Ir₂Ni (P3̄m1, No. 164), (112̄0) in-plane biaxial strain of +1.5%; HSE06; volume 13 Å³ per atom
NpPd₂Si₂ (I4/mmm, No. 139), (110) in-plane biaxial strain of +1.2%; HSE06 (remark: not the ground state; doubtful: the result may have an error that comes from the set-up or the analysis); largest spin moment on one atom 3.789 μB
BaYSe2Cl (P4/mmm); PBEsol (remark: without LO-TO splitting); top optical phonon 348 cm⁻¹
As₄Se₂S₃ (C2/c, No. 15), uniaxial [100] strain of -2.4%; r²SCAN+D3(BJ); theoretical band gap 0.8 eV